r2SCAN+rVV10 with HSE06 band edges predicts that tetragonal Sr2TiO4(001) grown on rhombohedral GeSb2Te4(0001) has a valence band offset E_v(Sr2TiO4) − E_v(GeSb2Te4) of -0.457 eV and a conduction band offset E_c(Sr2TiO4) − E_c(GeSb2Te4) of 2.85 eV.
r2SCAN+rVV10 with HSE06 band edges predicts that orthorhombic AlInN2(010) [wurtzite (10-10)] grown on orthorhombic MgTi2O5(110) has a valence band offset E_v(AlInN2) − E_v(MgTi2O5) of 1.55 eV and a conduction band offset E_c(AlInN2) − E_c(MgTi2O5) of -0.383 eV.
r2SCAN+rVV10 with HSE06 band edges predicts that hexagonal In2Se3(10-10) grown on cubic Li2S(111) has a valence band offset E_v(In2Se3) − E_v(Li2S) of 0.874 eV and a conduction band offset E_c(In2Se3) − E_c(Li2S) of -1.59 eV.
r2SCAN+rVV10 with HSE06 band edges predicts that monoclinic BiSe2(10-1) grown on cubic LaP(100) has a valence band offset E_v(BiSe2) − E_v(LaP) of -0.771 eV and a conduction band offset E_c(BiSe2) − E_c(LaP) of 0.0985 eV.
r2SCAN+rVV10 with HSE06 band edges gives cubic Ar(100) grown on cubic CaO(100) a valence band offset E_v(Ar) − E_v(CaO) of -6.06 eV and a conduction band offset E_c(Ar) − E_c(CaO) of -0.962 eV.
r2SCAN+rVV10 with HSE06 band edges gives cubic ZrO2(111) grown on trigonal SnS2(0001) a valence band offset E_v(ZrO2) − E_v(SnS2) of 0.123 eV and a conduction band offset E_c(ZrO2) − E_c(SnS2) of 2.84 eV.
r2SCAN+rVV10 with HSE06 band edges predicts that orthorhombic CaSO4(100) grown on tetragonal Nd2O2Te(101) (remark: 4f levels left out) has a valence band offset E_v(CaSO4) − E_v(Nd2O2Te) of -4.90 eV and a conduction band offset E_c(CaSO4) − E_c(Nd2O2Te) of 1.14 eV.
r2SCAN+rVV10 with HSE06 band edges predicts that cubic KBr(100) grown on orthorhombic Ca3VN3(100) has a valence band offset E_v(KBr) − E_v(Ca3VN3) of -3.76 eV and a conduction band offset E_c(KBr) − E_c(Ca3VN3) of -0.148 eV.
r2SCAN+rVV10 with HSE06 band edges gives monoclinic As2Te3(100) grown on hexagonal BaAgSb(0001) a valence band offset E_v(As2Te3) − E_v(BaAgSb) of -1.07 eV and a conduction band offset E_c(As2Te3) − E_c(BaAgSb) of -0.759 eV.
r2SCAN+rVV10 with HSE06 band edges predicts that tetragonal Ba2TiSi2O8(100) grown on orthorhombic AlInN2(100) [wurtzite (11-20)] has a valence band offset E_v(Ba2TiSi2O8) − E_v(AlInN2) of -2.72 eV and a conduction band offset E_c(Ba2TiSi2O8) − E_c(AlInN2) of 0.622 eV.
r2SCAN+rVV10 with HSE06 band edges gives Ibam Ba2ZnBi2(010) on I-42d CuGaSe2(101) a valence band offset E_v(Ba2ZnBi2) − E_v(CuGaSe2) of 1.19 eV and a conduction band offset E_c(Ba2ZnBi2) − E_c(CuGaSe2) of -0.141 eV.
r2SCAN+rVV10 with HSE06 band edges gives F-43m SiC(110) on R-3m B6P(10-11) a valence band offset E_v(SiC) − E_v(B6P) of 0.0970 eV and a conduction band offset E_c(SiC) − E_c(B6P) of -0.882 eV.